DFT results

Calculations on Sn-substituted GaSb (F-43m, 3.12% Sn occupancy on the Ga site, 5.5×10²⁰ cm⁻³) (periodically repeated neutral impurities, r2SCAN+rVV10 lattice of the pure host) with r2SCAN (remark: not checked against measurements; rough, as the carriers share unlike valleys) yield a calculated band gap change due to dopant-induced lattice strain alone of -0.086 eV. With r2SCAN, we obtain for bismuth-doped diamond (Fd-3m, 1.56% of C sites substituted, 2.8×10²¹ cm⁻³) (neutral dopants in a periodic supercell, undoped r2SCAN lattice parameters) (remark: not checked against measurements) a calculated band gap change due to dopant-induced lattice strain alone of -0.135 eV. With r2SCAN, we obtain for Pb-doped Si (Fd-3m, 3.9×10²⁰ cm⁻³, 0.781 at.% substitutional Pb) (neutral dopants in a periodic supercell, undoped r2SCAN lattice parameters) (remark: not checked against measurements) a calculated band gap change due to dopant-induced lattice strain alone of 0.010 eV. With r2SCAN, we obtain for Ti-doped Ge (Fd-3m, 3.4×10²⁰ cm⁻³, 0.781 at.% substitutional Ti) (neutral dopants in a periodic supercell, undoped r2SCAN lattice parameters) (remark: not checked against measurements) a calculated band gap change due to dopant-induced lattice strain alone of -0.008 eV. With r2SCAN, we obtain for Be-doped Si (Fd-3m, 3.9×10²⁰ cm⁻³, 0.781 at.% substitutional Be) (neutral dopants in a periodic supercell, undoped r2SCAN lattice parameters) (remark: not checked against measurements) a calculated band gap change due to dopant-induced lattice strain alone of -0.005 eV.